Simulation summary

- Sn₄PdCa₂₃O₃₂ in Cmmm: r²SCANh ρ_calc 3.91 g/cm3
- Ba₆Hf₃O₁₄ in C2/m: r²SCAN+rVV10 volume 16.1 A^3/atom
- LuMg₂O₅B(201) surface in Pbam: r²SCAN+rVV10 (remark: may be polar) surface formation energy 1.39 J/m2
- Zr₂Sc₂GeS₈ in C2/m: r²SCAN crystal elongation from the Wulff construction 1.03, equilibrium crystal shape (ECS) flatness 6.04, fractional area of the dominant set of symmetry-equivalent faces on the Wulff polyhedron 75 %, Wulff-shape surface energy Σγ_hkl A_hkl/ΣA_hkl 0.18 J/m2, formation energy of a 5-nanometer particle -1.618 eV/atom, sphericity Ψ of the equilibrium particle shape 0.55
- GaScO₃ in C2/m: HSE theoretical E_g (direct) 5.31 eV
- Pd₇Zn₆PbF₄₂ in P1: r²SCAN0 theoretical bandgap 4.33 eV
- TaZrC₂(112̄8) surface in P6₃/mmc: r²SCAN surface formation energy 2.49 J/m2
- Mn4Ir7Ge6 in Im-3m: GGA-PBEsol G-modulus 83 GPa, Young's modulus of elasticity 220 GPa
- AlZn₂Ti(111) surface in P4/mmm, sites: 2: RPA, on RPBE's structures RPA adsorption energy of CO -1.27 eV
- ReW₂VO₁₂ in P1̄: r²SCAN volume 12.8 A^3/atom
- GaRu₂Sc₃Ge₂ in Cmcm: r²SCAN G-modulus 54 GPa, Young's modulus of elasticity 141 GPa
- Ni₁₂Ta₃Ti in P4/mmm: r²SCAN current spin polarisation (positive for majority spin) 0.00 %, smallest principal value of the plasma frequency tensor 3.93 eV, maximum plasma frequency over all directions 4.10 eV, product of bulk resistivity and electron mean free path 13.7 10⁻¹⁶ Ω m², ρλ along the best axis 13.1 10⁻¹⁶ Ω m², resistivity scaling figure of merit ρ_0 × λ (worst axis) 15.2 10⁻¹⁶ Ω m²